With r2SCAN, we obtain for a Zn atom (bonded to 4 O at 1.96 to 2.14 Å) in amorphous Ga-Zn oxide (Ga:Zn = 1:5) (defect-free, quenched sample 7) (remark: such values missed their lab check; a learned potential made the glass; the sign means little, as η is near 1) a C_Q (e²qQ/h) of ⁶⁷Zn of 21.4 MHz and a quadrupolar asymmetry of 0.98.